crystal	space group	theory	result
NaPbIF2	Cmcm, No. 63	r2SCAN shifted to the HSE06 gap	onset of direct absorption at 1 per μm 4.33 eV; computed onset above band gap 0.63 eV; onset of direct absorption at 10 per μm 4.60 eV; direct absorption at 589 nm 0.00 per μm; efficiency of an ideal solar cell 0.5 μm thick by direct absorption 0.0 %
MgCo2B6	Immm, No. 71	r2SCAN	computed band gap 0.00 eV
Co3OF5	P-1, No. 2	r2SCAN+U	shear modulus 43.2 GPa; Young's modulus 116 GPa; Poisson ratio 0.34; density 4.72 g/cm³; hydrostatic bulk modulus 123 GPa; universal anisotropy index 2.4
K2MnHfSe4	P2/m, No. 10	HSE06	computed least direct gap 1.44 eV; computed band gap with spin-orbit coupling 1.36 eV
Y5PS5	C2/m, No. 12	r2SCAN	volume 23.3 Å³ per atom
Sc2Pd3Sn	P-3m1, No. 164	r2SCAN	colour CIELAB (L*) 69; colour CIELAB (a*) 5; colour CIELAB (b*) 9; colour CIELAB (C*) 10
In3MoO7	P21, No. 4	r2SCAN+U shifted to the HSE06 gap	refractive index at 589 nm (at 8° from c) 2.42; refractive index at 589 nm (along b) 2.43; refractive index at 589 nm (nearly perpendicular to the bc plane) 2.64
Sr3CdPtO6	R-3c, No. 167	GW (G₀W₀@r2SCAN)	computed least direct gap 4.18 eV; quasiparticle weight at valence top 0.77; quasiparticle weight at conduction bottom 0.83; computed band gap with spin-orbit coupling 3.90 eV; computed least direct gap with spin-orbit coupling 3.96 eV
ordered Mg0.5Zn0.5TiO3	C2/c, No. 15	r2SCAN	volume 11.5 Å³ per atom
V2W5	C2/m	r2SCAN	elastic constant (C44) 104 GPa; elastic constant (C55) 116 GPa; elastic constant (C66) 104 GPa; elastic constant (C15) -23.9 GPa; elastic constant (C25) -1.2 GPa; elastic constant (C35) 22.4 GPa
SrZn2Ga2	I4/mmm, No. 139	r2SCAN	volume 20.2 Å³ per atom
Mn5Fe4O12	P-1	r2SCAN+U	hole mass (at 4° from [110]) 2.7 m_e; hole mass (at 13° from [1−10]) 6.8 m_e; hole mass (at 12° from the normal to the ab plane) 33 m_e
PdPtCuAg	R3m, No. 160	r2SCAN	energy of formation -0.09 eV per atom
Pd6Cu5Si	Cmmm, No. 65	r2SCAN	permittivity at 633 nm (ε1) -9.5; permittivity at 633 nm (ε2) 18
Pb2(CN2)Cl2	C2/m	r2SCAN shifted to the HSE06 gap with spin–orbit coupling	refractive index at long wavelengths 2.26; electronic permittivity 5.13; refractive index at 589 nm 2.40; birefringence at long wavelengths 0.450; birefringence at 589 nm 0.540; Abbe number 12
Tl3MoBr7	Cm, No. 8	r2SCAN+U+rVV10	nearest neighbours (Mo–Br) 2.61 Å; nearest neighbours (Tl–Br) 2.89 Å
MgMoRh6	P4/mmm, No. 123	r2SCAN	colour CIELAB (L*) 88; colour CIELAB (a*) -2; colour CIELAB (b*) 0.00; colour CIELAB (C*) 2
NaLi2AsS4	Pmn21	r2SCAN	energy of formation -0.95 eV per atom
Li7AuN2	Cmmm	r2SCAN	volume 12.7 Å³ per atom
TlRu(SO4)2	C2/m, No. 12	r2SCAN	volume 14.4 Å³ per atom
CaCoSi3	Cmmm, No. 65	r2SCAN	states at the Fermi level 0.50 per eV per atom
Sr2RuGa2	C2/m, No. 12	r2SCAN	colour CIELAB (L*) 77; colour CIELAB (a*) -1; colour CIELAB (b*) 4; colour CIELAB (C*) 4
Sc6Cu2Au	Immm, No. 71	r2SCAN	plasma frequency 1.82 eV; rms Fermi velocity 1.82 ×10⁵ m/s; resistivity times mean free path 29.7 ×10⁻¹⁶ Ω m²; lowest plasma frequency 1.66 eV; highest plasma frequency 1.94 eV; resistivity times mean free path along best axis 25.5 ×10⁻¹⁶ Ω m²
Gd4Hf3O12	P-1, No. 2	r2SCAN	electron mass (at 5° from the normal to the ac plane) 2.6 m_e; electron mass (at 28° from a) 4.0 m_e; electron mass (at 31° from the normal to the ab plane) 6.1 m_e